Simulation summary

## amorphous InGaZnO_x (In/Ga/Zn molar ratio 4/1/1), O atom (bonded to 3 In and 1 Ga; 3.35 Å from the defect) at an O vacancy (charge 0; the missing O was bonded to 3 In and 1 Zn; nearest metals In at 1.9 Å, In at 2.0 Å, In at 2.4 Å, Zn at 2.7 Å and Ga at 3.6 Å)
r2SCAN results
remark: not checked against measurements; a learned potential made the glass; it may ionize in a larger cell; with the core hole its sign may differ
initial-state O 1s binding-energy shift (relative to its element's mean in the defect-free film): 0.29 eV
initial-state O 1s binding-energy shift (relative to the same atom without the defect): 0.27 eV

## α-quartz SiO2(0001) with a geminal silanol surface concentration of 9.7 × 10¹⁴ cm⁻², surface O atom (bonded to H and Si, and to Al of the adsorbate; donating an H bond to O; 0.1 Å below the adsorbate-free surface's top heavy atom) beside intact adsorbed AlMe2Cl, adsorbed at an areal density of 0.70/nm²
r2SCAN on r2SCAN+rVV10 geometries results
Bader charge of O (ground state): -1.58 e
Bader charge of O (with the core hole, counting its charge): -0.93 e

## Si on N's site in free-standing monolayer h-BN
dielectric-dependent range-separated hybrid r2SCAN results
remark: such values missed their lab check
transition level above valence band (+1/0): 1.27 eV
transition level relative to the vacuum level (+1/0): -6.58 eV
transition level above valence band (0/-1): 4.53 eV
transition level relative to the vacuum level (0/-1): -3.32 eV

## pseudomorphic Rh overlayer on Ir(111)
rev-vdW-DF2 results
remark: the same calculation in r2SCAN+rVV10 missed its lab check on wetting
energy per atom to add monolayer 1 from the unstrained bulk metal (negative if it wets): -0.10 eV
energy per atom to add monolayer 2 from the unstrained bulk metal: 0.00 eV
energy per atom to add monolayer 3 from the unstrained bulk metal: 0.01 eV
change in surface energy from the first monolayer, against the bulk metal: -0.24 J/m²
binding energy per atom of the first monolayer against free atoms (positive if bound): 6.21 eV
energy per atom to bury the first monolayer under the substrate's top layer: 0.05 eV